Calculated properties

Si(100)-(2×1):H with one H per dimer Si atom, recoil ejection of Si from the surface, kick along the outward normal to the Si atom, which has 4 Si-Si bonds to the surface and lies 2.61 Å below the highest atom, 1.18 nm² cell at 0 K by DFT (r2SCAN) → mean length of its Si-Si bonds to the surface (before the kick) 2.36 Å